According to HSE06 on r²SCAN geometries, an O atom (bonded to 3 Ga; 3.62 Å from the defect) at an O vacancy with one H 3.0 Å away (charge -1; as H on metal; the missing O was bonded to 2 Ga and 2 Zn; the metals nearest to the vacant site are Ga at 1.1 Å, Ga at 1.7 Å, Zn at 2.5 Å, Ga at 3.2 Å and Zn at 3.4 Å) in amorphous GaZnO_x (Ga/Zn = 2/1) (remark: such values missed their lab check; a learned potential made the glass; metals trap two of the electrons; includes a lasting rearrangement of the glass) has a quadrupole coupling C_Q of ¹⁷O of 6.39 MHz.

At the PBEsol level, the band of the O-H stretch of OH bonded to Hf (one mode per cell) at the reacting site before the step O-H* + MoOCl4 → O-MoOCl3* + HCl on hydroxylated monoclinic HfO2(-111), with 2.3 terminal OH and 2.3 bridging OH per nm² (1.3 nm² cell) (remark: not checked against measurements; other bonds also changed, which the equation doesn't show) shows an infrared intensity (per cell, field normal to the surface) of 10 km/mol.

According to rev-vdW-DF2//r²SCAN+rVV10, the etch step (*Si)2(*SiCl)SiCl + Br(g) → Si-Br-Si, with the radical bridging the two atoms whose bond has parted (Br• breaking the Si-Si dimer bond) on Si(100)-(2×1) passivated with one Cl per dimer atom (two per dimer) (1.18 nm² surface cell) (remark: not checked against measurements; its electronic state is in doubt; other bonds change too; without the halogen atom's spin-orbit coupling) has a reaction energy (from the separated reactants to the product) of -0.98 eV.

According to PBEsol ΔSCF on r²SCAN+rVV10 geometries, a surface O atom (bonded to H and 2 Zr; donating an H bond to Cl; 0.3 Å below the adsorbate-free surface's top heavy atom) beside intact adsorbed BCl3 on hydroxylated monoclinic ZrO2(-111), with 4.5 bridging OH per nm² (coverage 0.75 per nm²) (remark: its lab check passed, but had no case like this; a bond of the surface opens) has a core-level O 1s binding energy (from the vacuum level of the adsorbate-free surface, calibrated to one measured line) of 535.64 eV and a core-level O 1s binding-energy shift (relative to the substrate's own line) of 0.81 eV.

According to HISS, O interstitial near the amorphous HfO2/amorphous InGaZnO4 interface (6.1 Å into the amorphous InGaZnO4 from interface 1, bonded to 1 In + 1 O + 1 Zn at charge 0, bonded to 3 Ga + 1 In at charge -2) (remark: one site in one model; the same calculation in HSE06 missed its lab check) has a transition level above valence band of amorphous InGaZnO4 (0/-2) of 2.48 eV.

According to LAK on r²SCAN geometries, a Ga atom (neighbours O at 1.81, 1.83, 1.88 and 1.98 Å; nearest metal In at 2.99 Å; 2.44 Å from the defect) at interstitial H (charge +1; as a hydroxyl; nearest metals Ga at 2.4 Å, Zn at 2.6 Å, Zn at 2.7 Å, In at 2.7 Å and Ga at 3.0 Å) in amorphous In-Ga-Zn oxide (In:Ga:Zn = 2:1:3) (remark: such values missed their lab check; a learned potential made the glass) has a quadrupole coupling C_Q of ⁷¹Ga of 26.5 MHz and a field-gradient asymmetry η of 0.51.

According to a mean-field microkinetic model on r²SCAN+rVV10//rev-vdW-DF2 (worse than guessing on published processes), three-step thermal ALD of Co on the Co(0001) surface with sequential Co(CH2CHCH2)(CO)3, O2 and CH3OH exposures (doses: 10 Pa for 2 s then 100 Pa for 10 s then 100 Pa for 10 s, with 5 s purges) (remark: this model missed its lab check; the model has no sink for the precursor's carbon, so any that stays limits growth; saturation is unsure, as dense layers rebuild the surface; self-limited growth) has a net Co growth per cycle (100 °C) of 2.0 atoms/nm² and a net Co growth per cycle (200 °C) of 3.6 atoms/nm².

According to HISS, Va_O-Sn_In in bixbyite In2O3 (In site, CN = 6 (O), d_avg = 2.19 Å, M = 1 μB (q = +2), 0 μB (q = +1)) (remark: one charge is never the lowest (negative U); the pair isn't bound at some charges; the host also self-traps holes; such barriers missed their lab check, and real ones can be far lower) has a classical capture barrier from the configuration-coordinate curves (hole capture at charge +1) of 0.61 eV.

According to LDA, anatase TiO2 co-doped with 1 Nd and 1 Ta on Ti sites per 16 formula units (lowest-energy arrangement found, σ = 0, space group Pm, anatase reference axes with a ≤ b, monodomain at 0 K, constant strain) (remark: the same calculation in r2SCAN+rVV10 missed its lab check; a very soft mode makes the permittivity uncertain along one axis; functionals disagree over twofold along one direction; functionals disagree on whether it's polar; the cell is polar, so this may be a frozen ferroelectric's response) has a lowest principal static permittivity of 23.5, a middle principal static permittivity of 38.1 and a highest principal static permittivity of 325.

According to ωB97X-D3(BJ), CuCl + HBr → CuHBrCl (gas phase, oxidative addition) (remark: a species has a lower, rearranged form; a species is a high-lying triplet, not what would really form) has a Br-H distance (broken bond, in the product) of 3.18 Å, a Br-H Mayer bond order (broken bond, in the product) of 0.03, a Cu-Br distance (new bond in the product) of 2.37 Å, a Cu-Br Mayer bond order (new bond in the product) of 0.60, a Cu-H distance (new bond in the product) of 1.49 Å and a Cu-H Mayer bond order (new bond in the product) of 0.88.

According to r²SCAN + Kubo-Greenwood on PBEsol geometries, randomly placed Cu atoms on Ir sites in Ir in Fm-3m (12.0 per 100 lattice sites, atoms at rest, averaged over directions) has a residual resistivity of 40.8 μΩ cm and a residual resistivity per defect concentration of 3.4 μΩ cm per % of sites.

According to harmonic transition-state theory on optB88-vdW//rev-vdW-DF2, AlI3(ads) → AlI2(ads) + I(ads) on iPr-amd-precovered (1.2 nm⁻²) Al/Ni-terminated NiAl(110) (1.64 nm² cell, iPr-amd: N,N'-diisopropylacetamidinate) (remark: the same calculation in rev-vdW-DF2 missed its lab check on clean surfaces' barriers; a bond is so stretched that an adsorbate may be little more than its pieces; an adsorbed state may be short-lived; it may split as it lands; no saddle was found on the path; may be too fast, as any rise to the separated fragments isn't counted) has a log10 of the forward rate constant in s⁻¹ (200 °C) of 13.0, a log10 of the forward rate constant in s⁻¹ (300 °C) of 13.1 and a log10 of the forward rate constant in s⁻¹ (400 °C) of 13.1.